Calculated properties

At the DFT (LDA) level, the (10-10) surface of hexagonal YH3O3 (P63/m) (10.8 Å film) (remark: doubtful: the cell isn't fully relaxed) shows a surface energy per unit area of 0.64 J m⁻².
According to BEEF-vdW, the Ba2RhNi(11-20) surface (R3m) (6.4 Å slab) (remark: doubtful: it includes the strain energy of another functional's geometry) has a surface energy per unit area of 0.62 J m⁻².